Simulation summary

compound & space group & case & method & shortest As–Zn separation, defect charge 0 [Å] & distance of the As atom from the lattice site, charge 0 [Å] & shortest As–Zn separation, defect charge -1 [Å] & distance of the As atom from the lattice site, charge -1 [Å] \\
\hline
cubic ordered ZnSe$_{0.25}$S$_{0.75}$ & P$\bar{4}$3m, #215 & $\mathrm{As_{Se}}$ defect, an ordered alloy & DD-RSH-CAM & 2.43 & 0.03 & 2.35 & 0.01 \\